C36 TiCr$_2$ / r²SCAN / C$_{11}$ 327 GPa / C$_{12}$ 157 GPa / C$_{13}$ 155 GPa / C$_{33}$ 321 GPa / C$_{44}$ 66.2 GPa
La5Sn3 (space group P63/mcm) / r²SCAN / tin site moment -0.06 μ_B
monoclinic ordered Rb$_{0.5}$K$_{0.5}$F$_3$ (space group C2/m, #12) / r²SCAN / density of states effective mass for electrons 5.9 m_e / effective DOS N$_c$ (T = 300 K) 3.6e+20 cm⁻³ / E(next same-spin CB) − E(lowest CB) 0.00 eV / ΔE from CBM to opposite-spin CBM 0.38 eV / valence-band hole effective mass 0.29 m_e / hole density-of-states effective mass 6.8 m_e
tetragonal Cs$_2$CdCrCl$_6$ (space group I4/mmm, #139) / r2SCAN+U+rVV10 / formation enthalpy -1.8 eV atom⁻¹